PBEsol predicts that the neutral Al_i defect in trigonal SrAl2Si2 (P-3m1, No. 164) (30-atom cell) (remark: doubtful) has a density of states within about 0.4 eV of the Fermi level of 0.202 states/eV per atom.